Q: What does DFT (PBEsol) give for a two-dimensional GeSe monolayer with the SnS-type lattice (-2% biaxial strain, nonpolar reference structure in the polar cell) (remark: not checked against measurements)?
A: The energy relative to the polar form is 11.42 meV per 4-atom cell.